Calculated properties

- amorphous InGaZnO_x (In/Ga/Zn molar ratio 4/2/3), Ga atom (with a share of the trapped electrons; neighbours O at 1.88, 1.93 and 1.94 Å; nearest metal Zn at 2.46 Å; 3.49 Å from the defect) at interstitial H (charge -1; as a hydroxyl; nearest metals In at 2.3 Å, In at 2.5 Å, Zn at 2.5 Å, In at 2.6 Å and In at 2.8 Å): r2SCAN meta-GGA (remark: not checked against measurements; a learned potential made the glass; metals trap two of the electrons, and in HSE06 such forms are almost never as stable as charge +1; without the cell's charged background, about 0.2 eV higher per unit of positive charge; with the core hole its sign may differ) Ga 1s BE shift (initial state only) vs. mean Ga BE of the defect-free film 0.05 eV, initial-state Ga 1s core-level binding energy shift relative to the same atom in the defect-free structure -0.16 eV
- amorphous InGaZnO4 with a low mass density of 4.75 g cm⁻³, Ga atom (bonded to 4 O; 3.98 Å from the defect) at an O vacancy holding one H (charge -1; as H on metal; the missing O was bonded to 1 Ga and 2 Zn; nearest metals Ga at 1.8 Å, Zn at 2.3 Å, Zn at 2.7 Å, In at 3.1 Å and Ga at 3.8 Å): r2SCAN meta-GGA (remark: not checked against measurements; a learned potential made the glass; metals trap two of the electrons, and in HSE06 such forms are almost never as stable as charge +1; without the cell's charged background, about 0.2 eV higher per unit of positive charge; with the core hole its sign may differ) Ga 1s BE shift (initial state only) vs. mean Ga BE of the defect-free film 0.38 eV, initial-state Ga 1s core-level binding energy shift relative to the same atom in the defect-free structure 0.16 eV
- amorphous InGaZnO_x (In/Ga/Zn molar ratio 1/3/6), Ga atom (bonded to 4 O; 3.97 Å from the defect) at interstitial H (charge -1; as H on metal; nearest metals Zn at 1.6 Å, Zn at 1.7 Å, Ga at 2.3 Å, Zn at 2.8 Å and In at 3.1 Å): r2SCAN meta-GGA (remark: not checked against measurements; a learned potential made the glass; usually not the lowest form at this charge; without the cell's charged background, about 0.2 eV higher per unit of positive charge; with the core hole its sign may differ) Ga 1s BE shift (initial state only) vs. mean Ga BE of the defect-free film -0.15 eV, initial-state Ga 1s core-level binding energy shift relative to the same atom in the defect-free structure -0.20 eV
- amorphous Ga2O3 (a-Ga2O3), Ga atom (bonded to 5 O; 2.28 Å from the defect) at interstitial H (charge -1; as H on metal; nearest metals Ga at 1.6 Å, Ga at 2.3 Å, Ga at 2.6 Å, Ga at 2.7 Å and Ga at 3.1 Å): r2SCAN meta-GGA (remark: not checked against measurements; a learned potential made the glass; usually not the lowest form at this charge; includes a lasting rearrangement of the glass; without the cell's charged background, about 0.2 eV higher per unit of positive charge; with the core hole its sign may differ) Ga 1s BE shift (initial state only) vs. mean Ga BE of the defect-free film 0.47 eV, initial-state Ga 1s core-level binding energy shift relative to the same atom in the defect-free structure 0.12 eV
- amorphous InGaZnO_x (In/Ga/Zn molar ratio 2/3/1), Ga atom (neighbours O at 1.78, 1.94 and 1.95 Å; H at 1.54 Å; nearest metal Ga at 3.08 Å; 1.54 Å from the defect) at interstitial H (charge -1; as H on metal; nearest metals Ga at 1.5 Å, Ga at 1.9 Å, Ga at 3.1 Å, Ga at 3.6 Å and In at 3.8 Å): r2SCAN meta-GGA (remark: not checked against measurements; a learned potential made the glass; usually not the lowest form at this charge; includes a lasting rearrangement of the glass; without the cell's charged background, about 0.2 eV higher per unit of positive charge; with the core hole its sign may differ) Ga 1s BE shift (initial state only) vs. mean Ga BE of the defect-free film 0.04 eV, initial-state Ga 1s core-level binding energy shift relative to the same atom in the defect-free structure -0.05 eV
- amorphous InGaZnO_x (In/Ga/Zn molar ratio 1/3/2), Ga atom (bonded to 4 O; 3.82 Å from the defect) at an O vacancy holding two H (charge +2; as one H on metal and a hydroxyl; the missing O was bonded to 1 In, 1 Ga and 2 Zn; nearest metals Ga at 1.7 Å, Zn at 2.1 Å, Zn at 2.3 Å, In at 2.8 Å and Ga at 3.5 Å): r2SCAN meta-GGA (remark: not checked against measurements; a learned potential made the glass; without the cell's charged background, about 0.2 eV higher per unit of positive charge; with the core hole its sign may differ) Ga 1s BE shift (initial state only) vs. mean Ga BE of the defect-free film 0.00 eV, initial-state Ga 1s core-level binding energy shift relative to the same atom in the defect-free structure 0.00 eV